HSE06 hybrid DFT run on ordered Mg2Ge0.5Si0.5 in R-3m finished: theoretical direct band gap = 1.32 eV, theoretical SOC-corrected band gap = 0.48 eV
HSE06 hybrid DFT run on Ba2CrUO6 in Fm-3m finished: theoretical direct band gap = 3.84 eV
r²SCAN+U run on MgMn2(PO4)2F2 in P1 finished: theoretical direct band gap = 1.57 eV
HSE06 hybrid DFT run on LiTl3Cl6 in P2_1/c finished: theoretical direct band gap = 2.63 eV, theoretical SOC-corrected band gap = 2.51 eV, theoretical smallest same-k valence-to-conduction gap with SOC = 2.64 eV
r²SCAN+rVV10 run on CeCBr in C2/m finished: theoretical direct band gap = 0.29 eV
HSE06 hybrid DFT run on K2WCl2F4 in C2/m finished: theoretical direct band gap = 2.49 eV
HSE06 hybrid DFT run on NH4Gd(C2O4)2·H2O in P2/c finished: theoretical direct band gap = 4.90 eV
HSE06 hybrid DFT run on Zn2MnI6 in C2/m finished: theoretical direct band gap = 2.91 eV, theoretical SOC-corrected band gap = 2.87 eV